First-principles data

With r²SCAN, we obtain for Na2PdP [Cmcm] a free-carrier plasma frequency of 2.67 eV, a Fermi-surface rms average of vF of 3.24 ×10⁵ m/s, a resistivity–mean free path product (ρλ) of 25.6 ×10⁻¹⁶ Ω m², an ωp,min of 1.19 eV, a plasma frequency along the direction where it is highest of 3.64 eV and a resistivity–mean free path product along the best axis of 15.7 ×10⁻¹⁶ Ω m².
Calculations on Sc3Zn7Al2 [R-3m] with r²SCAN yield a free-carrier plasma frequency of 3.11 eV, a Fermi-surface rms average of vF of 3.10 ×10⁵ m/s, a resistivity–mean free path product (ρλ) of 17.2 ×10⁻¹⁶ Ω m², an ωp,min of 3.05 eV, a plasma frequency along the direction where it is highest of 3.23 eV and a resistivity–mean free path product along the best axis of 16.1 ×10⁻¹⁶ Ω m².
With r²SCAN, we obtain for monoclinic Nb2Ga3Ge [C2/m] a free-carrier plasma frequency of 3.05 eV, a Fermi-surface rms average of vF of 3.83 ×10⁵ m/s, a resistivity–mean free path product (ρλ) of 22.4 ×10⁻¹⁶ Ω m², an ωp,min of 2.05 eV, a plasma frequency along the direction where it is highest of 3.71 eV and a resistivity–mean free path product along the best axis of 16.0 ×10⁻¹⁶ Ω m².
With r²SCAN, we obtain for Ho2Ni3Si5 [Ibam] a free-carrier plasma frequency of 3.33 eV, a Fermi-surface rms average of vF of 5.16 ×10⁵ m/s, a resistivity–mean free path product (ρλ) of 24.6 ×10⁻¹⁶ Ω m², an ωp,min of 2.66 eV, a plasma frequency along the direction where it is highest of 3.70 eV and a resistivity–mean free path product along the best axis of 19.9 ×10⁻¹⁶ Ω m².